Simulation summary

1. (100)-oriented Heusler GdAg2In surface, top layer a half layer of Ag, then GdIn: r²SCAN workfunction 3.88 eV
2. (10-11)-oriented TbCo4B surface [P6/mmm], top layer a half layer of Tb, then Co: r²SCAN workfunction 3.78 eV
3. (110)-oriented Sc2AuGa2 surface [P4/mbm], top layer Sc2Ga2, then Ga: r²SCAN workfunction 4.05 eV
4. (101)-oriented Mn3Co surface [I4/mmm], top layer Mn, then Mn and Co: r²SCAN workfunction 3.90 eV
5. Y3Ag2Au [P4/mmm], (100) surface, ending in 3 Y over Ag2Au: r²SCAN workfunction 3.29 eV
6. SmPt2Si2 [P4/nmm], (001) surface, ending in Si over 2 Pt: r²SCAN workfunction 4.64 eV
7. (110)-oriented Ta6VPt surface [Pm-3], top layer VPt, then 2 Ta: r²SCAN workfunction 4.15 eV
8. (100)-oriented Mg5TiZn6 surface [Cmmm], top layer Mg5TiZn6, then Mg5TiZn6: r²SCAN workfunction 4.01 eV
9. (110)-oriented τ-Co23B6 surface, top layer Co, then 4 Co: r²SCAN workfunction 4.72 eV
10. MoPt [Pmma], (100) surface, ending in MoPt over MoPt: r²SCAN workfunction 5.10 eV
11. (100)-oriented Ca3Ga4Ge2 surface [C2/m], top layer Ca, then Ge: r²SCAN workfunction 2.78 eV
12. (100)-oriented Sc2Mg2PdPt2Zn surface [P-4m2], top layer ScMgPtZn, then ScMgPdPt: r²SCAN workfunction 3.99 eV
13. (10-11)-oriented Y8Ge3AsTe4 surface [R-3m], top layer 2 Y, then GeAsTe2: r²SCAN+rVV10 workfunction 2.16 eV
14. (100)-oriented antiperovskite Sc3InC surface [Pm-3m], top layer ScIn, then Sc2C: r²SCAN workfunction 3.53 eV
15. Sn5TeSe4 [C2/m], (010) surface, ending in Sn5TeSe4 over Sn5TeSe4: r²SCAN+rVV10 workfunction 4.28 eV
16. (101)-oriented HoCoGa surface [Pnma], top layer Ho, then Ga: r²SCAN workfunction 3.17 eV